Simulation summary

The (100) surface of Ti2IrNiSi2 (space group Pmn21) (5.6 Å film) was studied in DFT (LDA), where its work function Φ equals 4.75 eV.